Computed values

Q: What does PBEsol give for a neutral Fe vacancy defect (VFe) in tetragonal Cu<sub>2</sub>PtFe (I-4m2) (32-atom supercell)?
A: The density of states within about 0.4 eV of the Fermi energy is 0.671 states/eV per atom, the spin polarisation in the vicinity of the Fermi level is -54.23 %, the total spin magnetic moment of the cell is 23.91 Bohr magnetons and the maximum local spin moment is 3.007 Bohr magnetons.

Q: What does r²SCAN give for Mn at the vanadium position (Mn<sub>V</sub>) in corundum-type vanadium trioxide (R-3c) (with 25% manganese)?
A: The density of states within about 0.4 eV of the Fermi energy is 0.510 states/eV per atom, the spin polarisation in the vicinity of the Fermi level is 99.96 %, the total spin magnetic moment of the cell is 10 Bohr magnetons and the maximum local spin moment is 4.039 Bohr magnetons.

Task: estimate the r2SCAN+SOC result for a neutral In self-interstitial (In<sub>i</sub>) in tetragonal InZr<sub>6</sub>Hf (P4/mmm) (32-atom supercell).
Answer: density of states within about 0.4 eV of the Fermi energy 1.073 states/eV per atom

Q: What does r2SCAN+SOC give for a neutral Pt vacancy defect (VPt) in tetragonal ZnPtRhHf (I-4m2) (32-atom supercell)?
A: The density of states within about 0.4 eV of the Fermi energy is 0.337 states/eV per atom.